formula, symmetry, system, theory, remark, net magnetic moment [μB per atom]
D03 Fe3Ga, -, P = 6 GPa, PBEsol, -, 1.46
trigonal ZrVBr6, P-31m, P = 4.5 GPa, LDA, -, 0.00
monoclinic Ni2MnCu, C2/c, -, LDA, not the ground state, 1.05
cubic MnFePtAl, F-43m, -, PBEsol, -, 1.01